Calculated properties

Formula & Case & Method & Remark & N_contacts/A for O(film)–Mo(electrode) [per nm²] & Smallest interatomic separation between film-side O and electrode-side Mo [angstrom] & Mean interfacial bond length between film O and electrode Mo [angstrom] & N_contacts/A for Hf(film)–Mo(electrode) [per nm²] & Smallest interatomic separation between film-side Hf and electrode-side Mo [angstrom] & Mean interfacial bond length between film Hf and electrode Mo [angstrom] \\
\hline
shorted FeCAP made of (001)-oriented Pca21 Hf0.5Zr0.5O2 and Mo(110) electrodes & 8 cation planes thick, ordered alloy, bcc Mo strained to fit the film, abrupt single-domain model, polarization counted from cubic fluorite, with Y in place of all the outermost cations and 1/2 O removed for each outermost cation at its top interface, polarized away from the top interface, at the interface that the polarization points toward & r²SCAN+rVV10 & not checked against measurements; the film reconstructed here & 11.4 & 2.10 & 2.17 & 12.6 & 2.81 & 3.28 \\